{"formula": "Na (100)", "sg": "Fm-3m", "xc": "r2SCAN+rVV10", "E_vac − EF [eV]": 2.82, "expt.": "Na (Im-3m): work function = 2.75 eV (very pure sample)"}
{"formula": "LuTi8O6", "sg": "P2/m", "case": "(001) surface", "xc": "r2SCAN", "E_vac − EF [eV]": 3.10}
{"formula": "ZrPtGa", "sg": "P-62m", "case": "(30-32) surface", "xc": "r2SCAN", "E_vac − EF [eV]": 4.00}
{"formula": "CoNi2 (310)", "sg": "Cmcm", "xc": "r2SCAN", "E_vac − EF [eV]": 4.83}